We ran vdW-DF3-opt1 on WPd2Ag in P4/mmm, No. 123 and found that its electronic DOS in a window of about ±0.2 eV centered on the Fermi energy is 0.496 states/eV per atom and its Fermi-surface average of v_F is 5.874 10⁵ m/s.
We ran r2SCAN+rVV10 on CaZn in Pm-3m, No. 221 and found that its electronic DOS in a window of about ±0.2 eV centered on the Fermi energy is 0.613 states/eV per atom, its Fermi-surface average of v_F is 7.018 10⁵ m/s, its polarization-averaged intraband plasma energy is 6.352 eV and its ⟨ρλ⟩ (orientational average) is 10.06 10⁻¹⁶ Ω m².
When TiMnSb in P4/nmm is calculated with HISS+SOC, the electronic DOS in a window of about ±0.2 eV centered on the Fermi energy is 0.269 states/eV per atom.
We ran GGA-PBEsol on LaYSiSe in R3m and found that its electronic DOS in a window of about ±0.2 eV centered on the Fermi energy is 0.324 states/eV per atom, its Fermi-surface average of v_F is 3.613 10⁵ m/s, its Voigt–Reuss–Hill shear modulus is 35.01 GPa, its Hill-averaged Young's modulus is 89.67 GPa, its single-crystal elastic constant C11 is 106.5 GPa and its single-crystal elastic constant C12 is 42.85 GPa.
We ran optB88-vdW on TiTaN2 in P-3m1 (on the lattice of HfTaN2) and found that its electronic DOS in a window of about ±0.2 eV centered on the Fermi energy is 0.613 states/eV per atom and its Fermi-surface average of v_F is 3.214 10⁵ m/s.
When cobalt monoboride (CoB) in Pnma, No. 62 (ε_biax = -3% in the (010) plane) is calculated with r2SCAN+rVV10, the electronic DOS in a window of about ±0.2 eV centered on the Fermi energy is 0.143 states/eV per atom, the strain energy is 24.55 meV per atom and the avg. in-plane stress (+ = tension) is -18.32 GPa.
When Ta2Ni in I4/mmm, No. 139 is calculated with HSE06 hybrid DFT, the electronic DOS in a window of about ±0.2 eV centered on the Fermi energy is 0.852 states/eV per atom and the Fermi-surface average of v_F is 4.226 10⁵ m/s.
We ran HSE06 hybrid DFT on PtAu in Pmmn, No. 59 and found that its electronic DOS in a window of about ±0.2 eV centered on the Fermi energy is 0.627 states/eV per atom and its Fermi-surface average of v_F is 5.291 10⁵ m/s.
When LaAgMgCd4 in P4/mmm is calculated with r2SCAN+rVV10, the electronic DOS in a window of about ±0.2 eV centered on the Fermi energy is 0.659 states/eV per atom.
We ran HSE06 hybrid DFT on orthorhombic SrCuO2 (ε_biax = -3% in the (010) plane) (remark: doubtful: a missing or small moment may come from starting with too little spin, or none) and found that its electronic DOS in a window of about ±0.2 eV centered on the Fermi energy is 0.131 states/eV per atom.
When In4NAs3 in Amm2, No. 38 (ε_biax = -2.25% in the (001) plane) is calculated with r2SCAN meta-GGA, the electronic DOS in a window of about ±0.2 eV centered on the Fermi energy is 0.112 states/eV per atom, the strain energy is 6.253 meV per atom and the avg. in-plane stress (+ = tension) is -1.844 GPa.
When Ti3Ni2Ga in P4/mmm is calculated with r2SCAN meta-GGA, the electronic DOS in a window of about ±0.2 eV centered on the Fermi energy is 0.997 states/eV per atom, the polarization-averaged intraband plasma energy is 4.005 eV, the ħω_p,ab is 4.287 eV, the c-axis Drude plasma frequency is 3.368 eV, the ⟨ρλ⟩ (orientational average) is 9.701 10⁻¹⁶ Ω m² and the ab-plane ρ × λ is 8.277 10⁻¹⁶ Ω m².
We ran TASK on C54 titanium digermanide in Fddd, No. 70 (-0.5% strain applied along the [001] axis) and found that its electronic DOS in a window of about ±0.2 eV centered on the Fermi energy is 0.303 states/eV per atom.
When BaCu2 in P6/mmm, No. 191 is calculated with DFT-LDA, the electronic DOS in a window of about ±0.2 eV centered on the Fermi energy is 0.414 states/eV per atom and the Fermi-surface average of v_F is 5.407 10⁵ m/s.
We ran MS-PBEl on BaLiSn in P63/mmc and found that its electronic DOS in a window of about ±0.2 eV centered on the Fermi energy is 1.045 states/eV per atom.
When Nb2PtS4Se2 in P3m1, No. 156 is calculated with rVV10, the electronic DOS in a window of about ±0.2 eV centered on the Fermi energy is 0.534 states/eV per atom, the Voigt–Reuss–Hill shear modulus is 26.38 GPa, the Hill-averaged Young's modulus is 66.28 GPa, the single-crystal elastic constant C11 is 134.9 GPa, the single-crystal elastic constant C12 is 36.58 GPa and the single-crystal elastic constant C13 is 19.73 GPa.
We ran HSE06 hybrid DFT on Hf3CB2 in I4/mmm and found that its electronic DOS in a window of about ±0.2 eV centered on the Fermi energy is 0.351 states/eV per atom.
We ran DFT-LDA on ScZr4Cd in Cmmm (on the lattice of ScZr4In) (remark: doubtful: the average over energy may be far from the value at the Fermi level itself, and can even change the other way) and found that its electronic DOS in a window of about ±0.2 eV centered on the Fermi energy is 1.284 states/eV per atom.
When HfMoZn4 in F-43m, No. 216 is calculated with revTPSS, the electronic DOS in a window of about ±0.2 eV centered on the Fermi energy is 0.449 states/eV per atom.
When TiZrW2N4 in Amm2, No. 38 is calculated with AM05, the electronic DOS in a window of about ±0.2 eV centered on the Fermi energy is 0.186 states/eV per atom.
When TaNb3 in Cmcm is calculated with optB88-vdW, the electronic DOS in a window of about ±0.2 eV centered on the Fermi energy is 1.504 states/eV per atom.
When Pd3Cu in I4/mmm, No. 139 is calculated with r2SCAN meta-GGA (remark: doubtful: the average over energy may be far from the value at the Fermi level itself, and can even change the other way), the electronic DOS in a window of about ±0.2 eV centered on the Fermi energy is 1.292 states/eV per atom.
We ran WC on HgScAu2Si2 in P-6m2, No. 187 (under biaxial strain of +4.5% in the (0001) plane, other dimensions fixed) and found that its electronic DOS in a window of about ±0.2 eV centered on the Fermi energy is 0.310 states/eV per atom.
We ran MS-B86bl on V2CuAl in I4/mmm, No. 139 and found that its electronic DOS in a window of about ±0.2 eV centered on the Fermi energy is 0.692 states/eV per atom and its Fermi-surface average of v_F is 3.594 10⁵ m/s.
When GaH3 in Immm (on the lattice of AlH3) is calculated with HSE06+D3(BJ), the electronic DOS in a window of about ±0.2 eV centered on the Fermi energy is 0.043 states/eV per atom.
When Au3InSnBi in R3 (+5.4% shear strain between [11-20] and [1-100]) is calculated with TM, the electronic DOS in a window of about ±0.2 eV centered on the Fermi energy is 0.418 states/eV per atom.
We ran DFT-LDA on palladium(II) hexafluoropalladate(IV) (PdF3) in R-3c, No. 167 and found that its electronic DOS in a window of about ±0.2 eV centered on the Fermi energy is 0.729 states/eV per atom.
When 1T-tantalum(IV) selenide (-1% strain applied along the [1-100] axis) is calculated with r2SCAN+rVV10, the electronic DOS in a window of about ±0.2 eV centered on the Fermi energy is 0.499 states/eV per atom, the Fermi-surface average of v_F is 5.393 10⁵ m/s, the strain energy is 0.936 meV per atom and the uniaxial normal stress (compression negative) is -1.422 GPa.
When WVS3Se in P3m1 is calculated with r2SCAN+D3(BJ), the electronic DOS in a window of about ±0.2 eV centered on the Fermi energy is 0.215 states/eV per atom, the DOS spin polarization near E_F is -68.18 % and the highest spin magnetic moment among all atomic sites is 0.939 μB.
When Sn7C in Pm, No. 6 is calculated with r2SCAN meta-GGA, the electronic DOS in a window of about ±0.2 eV centered on the Fermi energy is 0.195 states/eV per atom.
We ran r2SCAN meta-GGA on InAl3N2As2 in P3m1, No. 156 (ε_biax = +0.5% in the (11-20) plane) and found that its electronic DOS in a window of about ±0.2 eV centered on the Fermi energy is 0.057 states/eV per atom, its strain energy is 0.480 meV per atom and its avg. in-plane stress (+ = tension) is 0.873 GPa.
We ran r2SCAN+D3(BJ) on Sc3S4 in I4/mmm, No. 139 (ε_biax = +1.6% in the (100) plane) and found that its electronic DOS in a window of about ±0.2 eV centered on the Fermi energy is 0.277 states/eV per atom, its strain energy is 6.867 meV per atom and its avg. in-plane stress (+ = tension) is 3.390 GPa.